MgCd₅S₃Se₃ in #156, -1% biaxial strain parallel to (0001) by PET-OMAD-S (machine-learned potential) => energy relative to the unstrained cell 1.415 meV/atom, mean in-plane stress, positive in tension -0.870 GPa